Calculated properties

NbPb2ScO6 (space group No. 38) (biaxial ε∥ = -1%, (001) plane) was studied in PBEsol, where its lattice parameter a equals 7.953 Å, its unit-cell parameter b equals 5.736 Å, its c equals 5.943 Å, its density ρ equals 7.941 g/cc, its avg. NN distance rNN equals 2.028 Å and its maximum first-shell Pb–neighbour separation r_max equals 2.445 Å.
An atomically thin sheet of AsSbI6 was studied in PBEsol, where its IP equals 6.01 eV.